Task: estimate the hybrid DFT (HSE06) result for a Mo substitutional on Hf in m-HfO2 (charge -1, spin 3/2, about C1 symmetry, nucleus: O with 3 Hf at 2.08 to 2.13 Å, 2.69 Å from the atom with the most spin).
Answer: p-orbital spin population in the atom's PAW sphere 0.025 electrons